Calculated properties

| Compound | Symmetry | Method | Volume [A^3/atom] |
|---|---|---|---|
| Cs2SnGeBr6 | P4/m | SevenNet-l3i5 (machine-learned potential) | 37.9 |